First-principles data

CaHfSi2O7 in C2 by r²SCAN → largest longitudinal component of the piezoelectric stress tensor in any direction 0.91 C m⁻², longitudinal piezoelectric d constant maximised over direction 6.4 pC/N, highest piezoelectric d constant for shear deformation 14.6 pC/N, magnitude of the hydrostatic piezoelectric strain constant 1.0 pC/N, maximum longitudinal piezoelectric voltage coefficient 59.5 mV m/N, maximum piezoelectric coupling k² for the thickness mode 3.7 %
melilite-type MgEu2Si2O7 by PBEsol+U → largest longitudinal component of the piezoelectric stress tensor in any direction 0.02 C m⁻², longitudinal piezoelectric d constant maximised over direction 0.0 pC/N, highest piezoelectric d constant for shear deformation 2.9 pC/N, magnitude of the hydrostatic piezoelectric strain constant 0.0 pC/N, maximum longitudinal piezoelectric voltage coefficient 0.0 mV m/N, maximum piezoelectric coupling k² for the thickness mode 0.0 %
Al2CS in I-42d by r²SCAN → largest longitudinal component of the piezoelectric stress tensor in any direction 0.09 C m⁻², longitudinal piezoelectric d constant maximised over direction 0.5 pC/N, highest piezoelectric d constant for shear deformation 1.6 pC/N, magnitude of the hydrostatic piezoelectric strain constant 0.0 pC/N, maximum longitudinal piezoelectric voltage coefficient 5.1 mV m/N, maximum piezoelectric coupling k² for the thickness mode 0.0 %
NiP2O7 in P2_1 by r²SCAN+U → largest longitudinal component of the piezoelectric stress tensor in any direction 0.45 C m⁻², longitudinal piezoelectric d constant maximised over direction 4.1 pC/N, highest piezoelectric d constant for shear deformation 8.9 pC/N, magnitude of the hydrostatic piezoelectric strain constant 0.7 pC/N, maximum longitudinal piezoelectric voltage coefficient 43.2 mV m/N, maximum piezoelectric coupling k² for the thickness mode 1.5 %
MgCd3Te4 in I-42m by r²SCAN+rVV10 and r²SCAN → largest longitudinal component of the piezoelectric stress tensor in any direction 0.12 C m⁻², longitudinal piezoelectric d constant maximised over direction 3.3 pC/N, highest piezoelectric d constant for shear deformation 5.7 pC/N, magnitude of the hydrostatic piezoelectric strain constant 0.0 pC/N, maximum longitudinal piezoelectric voltage coefficient 38.7 mV m/N, maximum piezoelectric coupling k² for the thickness mode 0.3 %
HoCsSiS4 in P2_12_12_1 by r²SCAN+rVV10 and r²SCAN → largest longitudinal component of the piezoelectric stress tensor in any direction 0.00 C m⁻², longitudinal piezoelectric d constant maximised over direction 0.2 pC/N, highest piezoelectric d constant for shear deformation 3.0 pC/N, magnitude of the hydrostatic piezoelectric strain constant 0.0 pC/N, maximum longitudinal piezoelectric voltage coefficient 3.2 mV m/N, maximum piezoelectric coupling k² for the thickness mode 0.0 %
CuTl2AsO4 in P2_1 by r²SCAN → largest longitudinal component of the piezoelectric stress tensor in any direction 0.27 C m⁻², magnitude of the hydrostatic piezoelectric strain constant 17.7 pC/N, thin-film piezo coefficient e31f (max.) 0.45 C m⁻², maximum piezoelectric energy-harvesting figure of merit (FOM) 1.2 GPa
SnCrBiO6 in P4_2nm by r²SCAN+U and HSE06 → largest longitudinal component of the piezoelectric stress tensor in any direction 0.08 C m⁻², longitudinal piezoelectric d constant maximised over direction 0.4 pC/N, highest piezoelectric d constant for shear deformation 0.6 pC/N, magnitude of the hydrostatic piezoelectric strain constant 0.2 pC/N, maximum longitudinal piezoelectric voltage coefficient 4.0 mV m/N, maximum piezoelectric coupling k² for the thickness mode 0.0 %
ordered ZnTe0.2Se0.8 in R3m by r²SCAN → largest longitudinal component of the piezoelectric stress tensor in any direction 0.06 C m⁻², longitudinal piezoelectric d constant maximised over direction 0.7 pC/N, highest piezoelectric d constant for shear deformation 1.1 pC/N, magnitude of the hydrostatic piezoelectric strain constant 0.4 pC/N, maximum longitudinal piezoelectric voltage coefficient 7.5 mV m/N, maximum piezoelectric coupling k² for the thickness mode 0.0 %
CsVO5Se in P2_1 by r²SCAN → largest longitudinal component of the piezoelectric stress tensor in any direction 0.10 C m⁻², magnitude of the hydrostatic piezoelectric strain constant 0.6 pC/N, maximum piezoelectric coupling k² for the thickness mode 0.3 %, maximum TSM electromechanical coupling k² 0.5 %, thin-film piezo coefficient e31f (max.) 0.13 C m⁻², maximum piezoelectric energy-harvesting figure of merit (FOM) 0.24 GPa
SnMnZnO4 in P4_122 by r²SCAN+U and HSE06 → largest longitudinal component of the piezoelectric stress tensor in any direction 0.00 C m⁻², longitudinal piezoelectric d constant maximised over direction 0.0 pC/N, highest piezoelectric d constant for shear deformation 1.4 pC/N, magnitude of the hydrostatic piezoelectric strain constant 0.0 pC/N, maximum longitudinal piezoelectric voltage coefficient 0.0 mV m/N, maximum piezoelectric coupling k² for the thickness mode 0.0 %
SrBaTeSe in R3m by r²SCAN+rVV10 and r²SCAN → largest longitudinal component of the piezoelectric stress tensor in any direction 0.08 C m⁻², longitudinal piezoelectric d constant maximised over direction 1.1 pC/N, highest piezoelectric d constant for shear deformation 2.0 pC/N, magnitude of the hydrostatic piezoelectric strain constant 0.8 pC/N, maximum longitudinal piezoelectric voltage coefficient 10.9 mV m/N, maximum piezoelectric coupling k² for the thickness mode 0.1 %
Er4Na5Si4O16F in I-4 by r²SCAN → largest longitudinal component of the piezoelectric stress tensor in any direction 0.16 C m⁻², longitudinal piezoelectric d constant maximised over direction 1.6 pC/N, highest piezoelectric d constant for shear deformation 7.0 pC/N, magnitude of the hydrostatic piezoelectric strain constant 0.0 pC/N, maximum longitudinal piezoelectric voltage coefficient 16.4 mV m/N, maximum piezoelectric coupling k² for the thickness mode 0.1 %
GaLuO3 in P6_3cm by r²SCAN → largest longitudinal component of the piezoelectric stress tensor in any direction 0.11 C m⁻², longitudinal piezoelectric d constant maximised over direction 0.5 pC/N, highest piezoelectric d constant for shear deformation 0.7 pC/N, magnitude of the hydrostatic piezoelectric strain constant 0.1 pC/N, maximum longitudinal piezoelectric voltage coefficient 4.6 mV m/N, maximum piezoelectric coupling k² for the thickness mode 0.0 %
V2ZnCuO7 in C2 by r²SCAN and HSE06 → largest longitudinal component of the piezoelectric stress tensor in any direction 0.23 C m⁻², longitudinal piezoelectric d constant maximised over direction 2.0 pC/N, highest piezoelectric d constant for shear deformation 6.4 pC/N, magnitude of the hydrostatic piezoelectric strain constant 3.1 pC/N, maximum longitudinal piezoelectric voltage coefficient 23.8 mV m/N, maximum piezoelectric coupling k² for the thickness mode 0.5 %
AlCsSiO4 in Pna2_1 by r²SCAN → largest longitudinal component of the piezoelectric stress tensor in any direction 0.22 C m⁻², magnitude of the hydrostatic piezoelectric strain constant 0.6 pC/N, maximum piezoelectric coupling k² for the thickness mode 0.6 %, thin-film piezo coefficient e31f (max.) 0.35 C m⁻², maximum piezoelectric energy-harvesting figure of merit (FOM) 2.0 GPa
SrBaTeS in R3m by r²SCAN+rVV10 and r²SCAN → largest longitudinal component of the piezoelectric stress tensor in any direction 0.14 C m⁻², longitudinal piezoelectric d constant maximised over direction 1.9 pC/N, highest piezoelectric d constant for shear deformation 3.1 pC/N, magnitude of the hydrostatic piezoelectric strain constant 1.2 pC/N, maximum longitudinal piezoelectric voltage coefficient 18.5 mV m/N, maximum piezoelectric coupling k² for the thickness mode 0.2 %
CsBrO3 in R3m by r²SCAN → largest longitudinal component of the piezoelectric stress tensor in any direction 0.33 C m⁻², longitudinal piezoelectric d constant maximised over direction 13.9 pC/N, highest piezoelectric d constant for shear deformation 25.4 pC/N, magnitude of the hydrostatic piezoelectric strain constant 10.7 pC/N, maximum longitudinal piezoelectric voltage coefficient 264 mV m/N, maximum piezoelectric coupling k² for the thickness mode 7.2 %
gallium metaphosphate in Cc by r²SCAN → largest longitudinal component of the piezoelectric stress tensor in any direction 0.19 C m⁻², longitudinal piezoelectric d constant maximised over direction 1.9 pC/N, highest piezoelectric d constant for shear deformation 2.3 pC/N, magnitude of the hydrostatic piezoelectric strain constant 1.7 pC/N, maximum longitudinal piezoelectric voltage coefficient 36.6 mV m/N, maximum piezoelectric coupling k² for the thickness mode 0.7 %
MoSnO4 in I4_1md by r²SCAN+U and HSE06 → largest longitudinal component of the piezoelectric stress tensor in any direction 0.38 C m⁻², longitudinal piezoelectric d constant maximised over direction 2.3 pC/N, highest piezoelectric d constant for shear deformation 5.8 pC/N, magnitude of the hydrostatic piezoelectric strain constant 0.2 pC/N, maximum longitudinal piezoelectric voltage coefficient 14.6 mV m/N, maximum piezoelectric coupling k² for the thickness mode 0.3 %
Mn2VO3(PO4) in Cm by r²SCAN+U and HSE06 → largest longitudinal component of the piezoelectric stress tensor in any direction 2.22 C m⁻², longitudinal piezoelectric d constant maximised over direction 61.1 pC/N, highest piezoelectric d constant for shear deformation 77.8 pC/N, magnitude of the hydrostatic piezoelectric strain constant 26.9 pC/N, maximum longitudinal piezoelectric voltage coefficient 247 mV m/N, maximum piezoelectric coupling k² for the thickness mode 32.6 %
MnBi2CaO6 in R3 by r²SCAN+U and HSE06 → largest longitudinal component of the piezoelectric stress tensor in any direction 4.49 C m⁻², magnitude of the hydrostatic piezoelectric strain constant 22.9 pC/N, maximum longitudinal piezoelectric voltage coefficient 123 mV m/N, maximum piezoelectric coupling k² for the thickness mode 29.4 %, maximum TSM electromechanical coupling k² 66.5 %
In2Ag2TeS3 in C2 by r²SCAN+rVV10 and r²SCAN → largest longitudinal component of the piezoelectric stress tensor in any direction 0.36 C m⁻², longitudinal piezoelectric d constant maximised over direction 8.6 pC/N, highest piezoelectric d constant for shear deformation 18.2 pC/N, magnitude of the hydrostatic piezoelectric strain constant 1.6 pC/N, maximum longitudinal piezoelectric voltage coefficient 87.5 mV m/N, maximum piezoelectric coupling k² for the thickness mode 1.7 %
BaSiTeO6 in P312 by r²SCAN → largest longitudinal component of the piezoelectric stress tensor in any direction 0.24 C m⁻², longitudinal piezoelectric d constant maximised over direction 2.2 pC/N, highest piezoelectric d constant for shear deformation 6.2 pC/N, magnitude of the hydrostatic piezoelectric strain constant 0.0 pC/N, maximum longitudinal piezoelectric voltage coefficient 24.0 mV m/N, maximum piezoelectric coupling k² for the thickness mode 0.2 %
AsS5F in P1 by r²SCAN+rVV10 and r²SCAN → largest longitudinal component of the piezoelectric stress tensor in any direction 0.32 C m⁻², magnitude of the hydrostatic piezoelectric strain constant 5.4 pC/N, maximum piezoelectric coupling k² for the thickness mode 1.8 %, maximum TSM electromechanical coupling k² 2.4 %, thin-film piezo coefficient e31f (max.) 0.16 C m⁻², maximum piezoelectric energy-harvesting figure of merit (FOM) 0.46 GPa
ZrAlSbO6 in P4_2nm by r²SCAN → largest longitudinal component of the piezoelectric stress tensor in any direction 0.40 C m⁻², longitudinal piezoelectric d constant maximised over direction 1.6 pC/N, highest piezoelectric d constant for shear deformation 3.8 pC/N, magnitude of the hydrostatic piezoelectric strain constant 0.7 pC/N, maximum longitudinal piezoelectric voltage coefficient 11.1 mV m/N, maximum piezoelectric coupling k² for the thickness mode 0.3 %
Cr2YSr3O8 in P1 by r²SCAN+U and HSE06 → largest longitudinal component of the piezoelectric stress tensor in any direction 0.73 C m⁻², longitudinal piezoelectric d constant maximised over direction 3.7 pC/N, highest piezoelectric d constant for shear deformation 6.0 pC/N, magnitude of the hydrostatic piezoelectric strain constant 3.0 pC/N, maximum longitudinal piezoelectric voltage coefficient 20.4 mV m/N, maximum piezoelectric coupling k² for the thickness mode 1.3 %
BaY6Si3B6O24F2 in P3m1 by r²SCAN → largest longitudinal component of the piezoelectric stress tensor in any direction 0.60 C m⁻², longitudinal piezoelectric d constant maximised over direction 3.5 pC/N, highest piezoelectric d constant for shear deformation 6.5 pC/N, magnitude of the hydrostatic piezoelectric strain constant 1.9 pC/N, maximum longitudinal piezoelectric voltage coefficient 38.8 mV m/N, maximum piezoelectric coupling k² for the thickness mode 1.9 %
BeCsAsO4 in Pna2_1 by r²SCAN → largest longitudinal component of the piezoelectric stress tensor in any direction 0.23 C m⁻², longitudinal piezoelectric d constant maximised over direction 4.3 pC/N, highest piezoelectric d constant for shear deformation 8.4 pC/N, magnitude of the hydrostatic piezoelectric strain constant 1.0 pC/N, maximum longitudinal piezoelectric voltage coefficient 67.3 mV m/N, maximum piezoelectric coupling k² for the thickness mode 0.9 %
ordered CdTe0.25Se0.75 in R3m by r²SCAN+rVV10 and r²SCAN → largest longitudinal component of the piezoelectric stress tensor in any direction 0.24 C m⁻², longitudinal piezoelectric d constant maximised over direction 5.2 pC/N, highest piezoelectric d constant for shear deformation 8.4 pC/N, magnitude of the hydrostatic piezoelectric strain constant 0.5 pC/N, maximum longitudinal piezoelectric voltage coefficient 56.3 mV m/N, maximum piezoelectric coupling k² for the thickness mode 0.8 %
La6FeSn2S14 in P3 by r²SCAN and HSE06 → largest longitudinal component of the piezoelectric stress tensor in any direction 1.33 C m⁻², longitudinal piezoelectric d constant maximised over direction 49.1 pC/N, highest piezoelectric d constant for shear deformation 55.2 pC/N, magnitude of the hydrostatic piezoelectric strain constant 6.7 pC/N, maximum longitudinal piezoelectric voltage coefficient 166 mV m/N, maximum piezoelectric coupling k² for the thickness mode 11.1 %
SnCu2CaS4 in I-42m by r²SCAN → largest longitudinal component of the piezoelectric stress tensor in any direction 0.43 C m⁻², longitudinal piezoelectric d constant maximised over direction 11.1 pC/N, highest piezoelectric d constant for shear deformation 20.8 pC/N, magnitude of the hydrostatic piezoelectric strain constant 0.0 pC/N, maximum longitudinal piezoelectric voltage coefficient 118 mV m/N, maximum piezoelectric coupling k² for the thickness mode 2.3 %